Computed values

Calculations on HI adsorbed on Co/Si-terminated CoSi2(110) with rev-vdW-DF2 (remark: this method missed its lab check on binding energies; some starts fell apart, so it may be short-lived) yield a harmonic Gibbs free energy of adsorption at 10 Pa and 200 °C of 0.52 eV, a harmonic Gibbs free energy of adsorption at 10 Pa and 300 °C of 0.73 eV and a harmonic Gibbs free energy of adsorption at 10 Pa and 400 °C of 0.94 eV. Calculations on CH4 adsorbed on Al/Rh-terminated RhAl(110) with optB88-vdW//rev-vdW-DF2 (remark: the same calculation in rev-vdW-DF2 missed its lab check on binding energies) yield a harmonic Gibbs free energy of adsorption at 10 Pa and 200 °C of 0.63 eV, a harmonic Gibbs free energy of adsorption at 10 Pa and 300 °C of 0.78 eV and a harmonic Gibbs free energy of adsorption at 10 Pa and 400 °C of 0.92 eV. With RPBE//rev-vdW-DF2, we obtain for SiH2F2 adsorbed on the Mo(111) surface (remark: the same calculation in rev-vdW-DF2 missed its lab check on binding energies; some starts fell apart, so it may be short-lived) a harmonic Gibbs free energy of adsorption at 10 Pa and 200 °C of 0.32 eV, a harmonic Gibbs free energy of adsorption at 10 Pa and 300 °C of 0.57 eV and a harmonic Gibbs free energy of adsorption at 10 Pa and 400 °C of 0.81 eV. With optB88-vdW//rev-vdW-DF2, we obtain for the C2H4–MoSi2(110) adsorption system (tetragonal substrate, molybdenum/silicon surface termination) (remark: the same calculation in rev-vdW-DF2 missed its lab check on binding energies) a harmonic Gibbs free energy of adsorption at 10 Pa and 200 °C of 0.12 eV, a harmonic Gibbs free energy of adsorption at 10 Pa and 300 °C of 0.39 eV and a harmonic Gibbs free energy of adsorption at 10 Pa and 400 °C of 0.65 eV. Calculations on [CH3][N]1[SiH]2[N]([CH3])[C]12[CH3] adsorbed on Ir(111) with optB88-vdW//rev-vdW-DF2 (remark: the same calculation in rev-vdW-DF2 missed its lab check on binding energies; a pose with a barely broken bond is lower; some starts fell apart, so it may be short-lived) yield a harmonic Gibbs free energy of adsorption at 10 Pa and 200 °C of -2.23 eV, a harmonic Gibbs free energy of adsorption at 10 Pa and 300 °C of -1.87 eV and a harmonic Gibbs free energy of adsorption at 10 Pa and 400 °C of -1.52 eV. Calculations on PhEt adsorbed on Ru(0001) (PhEt: ethylbenzene) with r²SCAN+rVV10//rev-vdW-DF2 (remark: the same calculation in rev-vdW-DF2 missed its lab check on binding energies) yield a harmonic Gibbs free energy of adsorption at 10 Pa and 200 °C of -1.71 eV, a harmonic Gibbs free energy of adsorption at 10 Pa and 300 °C of -1.43 eV and a harmonic Gibbs free energy of adsorption at 10 Pa and 400 °C of -1.15 eV. With RPBE//rev-vdW-DF2, we obtain for Al(N(CH3)2)2(CH3) adsorbed on Al-terminated γ-TiAl(110) (remark: the same calculation in rev-vdW-DF2 missed its lab check on binding energies) a harmonic Gibbs free energy of adsorption at 10 Pa and 200 °C of 0.45 eV, a harmonic Gibbs free energy of adsorption at 10 Pa and 300 °C of 0.78 eV and a harmonic Gibbs free energy of adsorption at 10 Pa and 400 °C of 1.11 eV. With RPBE//rev-vdW-DF2, we obtain for CFCOH adsorbed on Rh(211) (remark: the same calculation in rev-vdW-DF2 missed its lab check on binding energies) a harmonic Gibbs free energy of adsorption at 10 Pa and 200 °C of -2.15 eV, a harmonic Gibbs free energy of adsorption at 10 Pa and 300 °C of -1.85 eV and a harmonic Gibbs free energy of adsorption at 10 Pa and 400 °C of -1.56 eV.